{"compound": "Al2SiCN2", "space_group": "Cmc21", "method": "DFT-r2SCAN", "net magnetic moment [μB/atom]": 0.00}
{"compound": "tetragonal BePt6RhTiSi", "space_group": "I4mm", "method": "DFT-r2SCAN", "density [g/cm³]": 15.48, "energy above competing phases [meV/atom]": 26, "cohesive energy [eV/atom]": 6.03, "states at Fermi level [per eV per atom]": 0.37}
{"compound": "(110)-oriented fluorite-type copper dialuminide surface", "space_group": "Fm-3m", "method": "DFT-r2SCAN", "surface energy [J/m2]": 1.45}
{"compound": "rhombohedral N3H12CsGe4Br12", "space_group": "R3", "method": "DFT-HSE06", "calculated least direct gap [eV]": 2.06, "calculated band gap with spin-orbit coupling [eV]": 2.00}